DFT results

* clean W(110) surface, surface W atom (bonded to 10 W, and to 2 F of the adsorbate; 0.1 Å above the adsorbate-free surface's top heavy atom) beside reacted NF3 (split into N (on W) and 3 × F (on W)), θ = 0.88 nm⁻²: PBEsol ΔSCF on r2SCAN+rVV10 geometries (remark: its lab check passed, but had no case like this; other products may be lower) W 4f7/2 binding energy (referenced to the Fermi level, calibrated to one measured line) 31.63 eV, W 4f7/2 core-level shift with respect to the substrate line 0.24 eV
* W(110)/a-SiO2/W(110) MIM structure with 1.8 added oxygen atoms per nm², W atom (bonded to 1 O at 1.91 Å and 10 W at 2.70 to 3.30 Å; in the electrode's outer plane) in a stack: PBEsol ΔSCF on r2SCAN geometries (remark: atoms' shifts narrowly missed their lab check; one small model of the interface; the stack has a lower, rebuilt form) W 4f7/2 binding energy relative to the Fermi level, calibrated to one measured line 31.55 eV, XPS binding-energy shift of W 4f referenced to the average line in the electrode's interior 0.40 eV, W 4f XPS shift (initial-state part, referenced to the average peak position inside the electrode) 0.48 eV, final-state (screening) contribution to the W 4f binding-energy shift, referenced to the electrode-interior average -0.08 eV